Simulation summary

| compound | space group | case | theory | remark | result |
|---|---|---|---|---|---|
| aluminum replacing hafnium paired with a vacancy of oxygen at the 180-degree domain wall on (010) in polar orthorhombic (Pca21) HfO2 | - | with the tetragonal pattern kept and the polar layers in register, charge +1, defect at (0, 0, 0) and (0.25, -0.25, 0.25) of the non-polar parent's cell, 3-fold O site, one defect per 53 Å² of wall | r2SCAN on r2SCAN+rVV10 geometries | not checked against measurements; the defect partly reverses its neighbours; uncorrected for its images' field, which can attract the wall | unsigned energy difference of the defect between the two domains 0.649 eV |
| removal of one neutral iodine atom from gaseous RuI2(CO)2⁻ to leave RuI(CO)2⁻ | - | - | ωB97M-V//ωB97X-D3(BJ) | not checked against measurements | 0 K dissociation energy 2.54 eV |
| gas-phase reaction InH2(OiPr) → InH + iPrOH | - | - | CCSD(T)//PBE0-D3(BJ) | not checked against measurements | reaction enthalpy at 298 K 32.9 kJ mol⁻¹ |
| zinc-blende gallium antimonide | F-43m, #216 | carbon atom occupying an antimony lattice site, charge -1, no free-carrier scattering | PBEsol (partly with r2SCAN force constants) + T-matrix and Boltzmann transport | the same calculation in r2SCAN missed its lab check on dopants that give free carriers; the defect's scattering is probably a little low; the host's gap nearly or wholly closes in this functional | lattice thermal conductivity at 300 K for a defect concentration of 1 × 10¹⁷ cm⁻³ 29.9 W m⁻¹ K⁻¹; κ_lat(300 K) at a defect concentration of 1×10¹⁸ cm⁻³ 29.7 W m⁻¹ K⁻¹; κ_lat(300 K) at a defect concentration of 1×10¹⁹ cm⁻³ 27.5 W m⁻¹ K⁻¹; phonon thermal conductivity at 300 K and a defect density of 1 × 10²⁰ cm⁻³ 18.2 W m⁻¹ K⁻¹; 300 K lattice thermal conductivity at a defect density of 1E21 cm-3 7.75 W m⁻¹ K⁻¹ |
| gas-phase reaction Si(allyl)(OMe)3 → Si(OMe)3 + allyl | - | - | CCSD(T)//PBE0-D3(BJ) | not checked against measurements; the program warned about an electronic state | bond dissociation enthalpy, ΔH_298 341.1 kJ mol⁻¹ |
| dissociative ionization of gas-phase MoO2(OH) by electron impact to give MoO(OH)⁺ + O + 2e⁻ | - | - | ωB97M-V//ωB97X-D3(BJ) | not checked against measurements; unsure, as CCSD(T) disagrees | thermochemical reaction threshold ΔE(0 K) 14.01 eV |
| anatase TiO2 | I41/amd | N on O's site next to N on O's site, charge +2, atom: Ti with 4 O at 1.87 to 1.91 Å and 2 N at 1.99 to 2.14 Å, 2.0 Å from the defect | r2SCAN ΔSCF | such values missed their lab check, which had only other elements | Ti 2p binding energy shift with respect to the pristine bulk -0.68 eV; initial-state Ti 2p binding-energy shift with respect to the pristine crystal -0.60 eV; final-state relaxation contribution to the Ti 2p BE shift from the perfect-lattice value -0.08 eV |
| thermal ALD of CuAl2 on Al-terminated θ-CuAl2(001) from [Cu(Me-amd)]2, then AlH(CH3)2 | - | doses: 10 Pa for 2 s then 100 Pa for 10 s, with 5 s purges, Me-amd: N,N'-dimethylacetamidinate | a mean-field microkinetic model on optB88-vdW//rev-vdW-DF2 (worse than guessing on published processes) | this model missed its lab check; growth from the precursor alone may be false; the precursor already loosens a ligand as it lands; the model has no sink for the precursor's carbon, so any that stays limits growth; saturation is unsure, as dense layers rebuild the surface; the cycles deposit an excess of the co-reactant's metal, off the film's composition, with solid AlN favoured; the co-reactant alone keeps depositing its own metal; may be a numerical spike | net areal density of Al atoms added per cycle at 200 °C 52 atoms/nm²; net areal density of Cu atoms added per cycle at 200 °C 0.21 atoms/nm² |
| single-layer SnSe with the SnS-type structure | - | at -4% biaxial strain, in a form with no polar shift, on the polar form's lattice | HSE06 on r2SCAN+rVV10 geometries | not checked against measurements | relative energy (polar phase set to zero) 21.21 meV per 4-atom cell |
| gas-phase reaction AsH → As + H | - | - | CCSD(T)//PBE0-D3(BJ) | - | bond dissociation enthalpy, ΔH_298 265.5 kJ mol⁻¹ |
| tetragonal hafnium oxide | - | carbon interstitial | r2SCAN with HSE06 band edges | a lower state may be missing; the host's gap may be too narrow | charge-state transition level (2+/4+) referenced to the VBM 3.41 eV; charge-state transition level (2+/4+) under the CBM 2.95 eV; charge-state transition level (0/2+) referenced to the VBM 3.96 eV; charge-state transition level (0/2+) under the CBM 2.41 eV |
| amorphous In-Zn mixed oxide with a molar In-to-Zn ratio of 2:1 | - | O atom (bonded to 4 In; 3.95 Å from the defect) at interstitial H (charge +1; as a hydroxyl; nearest metals Zn at 2.3 Å, In at 2.6 Å, In at 2.7 Å, In at 2.8 Å and In at 2.8 Å) | LAK on r2SCAN geometries | such values missed their lab check; a learned potential made the glass | ¹⁷O QCC (C_Q) 2.63 MHz |
| Co | Fm-3m | free-standing 0.59 nm diameter [100] nanowire, 9 atoms per repeat | r2SCAN on rescaled PBEsol geometries | this method missed its lab check on elements' work functions | Φ 4.03 eV |
| Cl atom transfer from adsorbed MoO2Cl to the Si-terminated Mo3Si(110) surface, leaving MoO2* | - | - | RPBE//rev-vdW-DF2 | - | intrinsic activation energy of the surface step, from the adsorbed reactant 0.45 eV |
| two-atom system of uncharged Cr and Pb in free space | - | lowest electronic state found, spin-unrestricted | scalar-relativistic r2SCAN | - | expectation value of the total spin-squared operator S² at r = 0.3 Å 2.00; expectation value of the total spin-squared operator S² at r = 0.35 Å 0.00; expectation value of the total spin-squared operator S² at r = 0.4 Å 0.00; expectation value of the total spin-squared operator S² at r = 0.45 Å 0.00; expectation value of the total spin-squared operator S² at r = 0.5 Å 0.49; expectation value of the total spin-squared operator S² at r = 0.6 Å 0.00 |
| amorphous multicomponent oxide with In, Ga and Zn cations in a mole ratio of 4:1:1 | - | O atom (bonded to 3 In; 3.98 Å from the defect) at interstitial H (charge +1; as a hydroxyl; nearest metals In at 2.6 Å, In at 2.6 Å, In at 2.7 Å, In at 3.2 Å and In at 3.5 Å) | LAK on r2SCAN geometries | such values missed their lab check; a learned potential made the glass; the structure isn't a minimum in HSE06 | ¹⁷O QCC (C_Q) 4.42 MHz |